{"compound": "Ag3Fe2Br8", "space_group": "C2/m", "method": "r2SCAN+U+rVV10", "mean Bader basin volume (Ag) [Å³]": 19.3, "mean Bader basin volume (Fe) [Å³]": 14.0, "mean Bader basin volume (Br) [Å³]": 33.4}